Task: estimate the optB88-vdW result for PdCu2In2 (R-3m).
Answer: DOS near EF (about ±0.2 eV) 0.284 states/eV per atom

Task: estimate the HSE06 result for B6P2AsSb3 (P3m1).
Answer: calculated minimum direct energy gap 1.177 eV and directionally averaged hole effective mass (harmonic mean) 0.296 m_e

Task: estimate the r2SCAN result for Ni2Co3In3 (P-62m) (on the lattice of Pd2Co3In3).
Answer: DOS near EF (about ±0.2 eV) 0.578 states/eV per atom, spin polarisation near the Fermi level -28.19 % and largest single-site spin moment (m_max) 1.802 Bohr magnetons

Q: What does r2SCAN give for Sr2AsI (R-3m)?
A: The ΘD (elastic) is 206.2 K.

Task: estimate the HSE06 result for BaYNaTe3 (Cmcm) (on the lattice of BaYAgTe3).
Answer: calculated bandgap 1.45 eV

Task: estimate the PBEsol result for RhNiAl (P3m1).
Answer: atomic volume 12.9 Å³ per atom

Q: What does HSE06+D3(BJ) give for C6H2F4O2 (P2_1/c) (+3% biaxial strain in the (010) plane)?
A: The atomic volume is 11.3 Å³ per atom.

Task: estimate the r2SCAN result for ZrPd2In (P4/mmm).
Answer: DOS near EF (about ±0.2 eV) 0.554 states/eV per atom, mean magnitude of the group velocity on the Fermi surface 3.968 10⁵ m/s, Hill shear modulus 32.93 GPa, modulus of elasticity (Hill average) 90.53 GPa, elastic stiffness c11 156.2 GPa and elastic stiffness c12 118.9 GPa